TiSi2 [Fddd], with a the shortest axis and c the longest by PBEsol + defect scattering theory (remark: not checked against measurements; this defect holds the excess only below a site fraction of about 3e-14 at 400 °C) => residual resistivity per at.% excess Si in the dilute limit, with Ti vacancies as the compensating defect 51.3 uOhm cm
RhSi [Pnma] by RPBE + defect scattering theory (remark: not checked against measurements; this defect holds the excess only above a site fraction of about 2e-10 at 400 °C; only the initial slope, as a whole at.% may add far less) => residual resistivity per at.% excess Si in the dilute limit, with Si_Rh antisite defects 170 uOhm cm
NiSi₂ [Fm3̄m, No. 225] by PBEsol + defect scattering theory (remark: not checked against measurements; the real crystal may never be dilute in its defects) => residual resistivity per at.% excess Si in the dilute limit, with Ni vacancies as the compensating defect 22.6 uOhm cm
NbSi₂ [P6₂22, No. 180] by PBEsol + defect scattering theory (remark: not checked against measurements; this defect holds the excess only above a site fraction of about 4e-08 at 400 °C) => residual resistivity per at.% excess Si (dilute limit, off-center Si on the Nb site as the compensating defect) 56.8 uOhm cm
NiSi [Pnma, No. 62] by RPBE + defect scattering theory (remark: not checked against measurements; this defect holds the excess only below a site fraction of about 5e-03 at 400 °C) => residual resistivity per at.% excess Si in the dilute limit, with Ni vacancies as the compensating defect 21.6 uOhm cm
ZrSi [Cmcm, No. 63] by RPBE + defect scattering theory (remark: not checked against measurements; this defect holds the excess only below a site fraction of about 7e-11 at 400 °C) => residual resistivity per at.% excess Si in the dilute limit, with Zr vacancies as the compensating defect 108 uOhm cm
TaSi₂ [P6₂22, No. 180] by r2SCAN + defect scattering theory (remark: not checked against measurements) => residual resistivity per at.% excess Si in the dilute limit, with Ta vacancies as the compensating defect 103 uOhm cm